At the r2SCAN+D3(BJ) level, orthorhombic chromium trioxide (CrO3) (space group Ama2, no. 40) (+3% strain along [100], no Poisson relaxation) shows a largest Cr–ligand distance in the first coordination shell of 1.760 Å. According to rev-vdW-DF2, monoclinic CrPtTe4 (space group P2/m, no. 10) (P = 4 GPa) has a largest Cr–ligand distance in the first coordination shell of 2.674 Å and a change in cell volume of -6.309 %. According to DFT (PBEsol), orthorhombic Zr2Ti2CrN5 (space group Immm, no. 71) (+4.5% [100] uniaxial strain) has a largest Cr–ligand distance in the first coordination shell of 2.181 Å and a ⟨ε_⊥⟩ of -1.071 %. According to PBE+D3(BJ), triclinic chromium(II) bromide (CrBr2) (space group P-1, no. 2) (-0.5% isotropic strain within the (001) plane) has a largest Cr–ligand distance in the first coordination shell of 2.523 Å and a relative change in the (001) interplanar spacing of 0.382 %. At the DFT (PBEsol) level, monoclinic CrTiCN (space group Cm, no. 8) (+2.4% isotropic strain within the (001) plane) shows a largest Cr–ligand distance in the first coordination shell of 2.123 Å and a relative change in the (001) interplanar spacing of -1.361 %. According to DFT (PBEsol), orthorhombic MoCr2Si6 (space group C222, no. 21) (+1% isotropic strain within the (010) plane) has a largest Cr–ligand distance in the first coordination shell of 2.611 Å and a relative change in the (010) interplanar spacing of -0.436 %. At the DFT (PBEsol) level, orthorhombic MoCrO6 (space group Amm2, no. 38) (+1.2% isotropic strain within the (001) plane) shows a largest Cr–ligand distance in the first coordination shell of 1.777 Å and a relative change in the (001) interplanar spacing of -1.412 %. At the DFT (PBEsol) level, orthorhombic W2MoCrC4 (space group Pmm2, no. 25) (-0.5% isotropic strain within the (001) plane) shows a largest Cr–ligand distance in the first coordination shell of 2.117 Å and a relative change in the (001) interplanar spacing of 0.323 %.